Computed values

[r2SCAN+rVV10] amorphous HfO2 with 6.7 OH/nm², reaction O-[C3H9Si]* + HfCpCl3 → O-Hf(C5H5)Cl2* + [C3H9Si]Cl (HfCpCl3 = trichloro(cyclopentadienyl)hafnium) at a full inhibitor layer of (dimethylamino)trimethylsilane (bound by SiMe3(NMe2) + H* → SiC3H9* + C2H7N; 2.5 per nm²), cell footprint 1.19 nm² (remark: not checked against measurements; one patch of a glass that a learned potential made): apparent barrier (transition state vs. separated reactants) = 1.65 eV, activation energy E_a referenced to the adsorbed state = 2.40 eV, adsorbed-product state energy with respect to the isolated reactants = -0.45 eV, ΔE, separated reactants → separated products = 0.08 eV